DFT-r2SCAN run on hexagonal Cu2HfO3 [P-62m, No. 189] finished: density = 7.30 g/cm³, energy above competing phases = 110 meV/atom, cohesive energy = 5.83 eV/atom
DFT-r2SCAN run on Ba4TiIr2O12 [P63mc] (remark: the magnetic order is undecided) finished: largest atomic moment = 1.00 μB, magnetisation = 0.00 T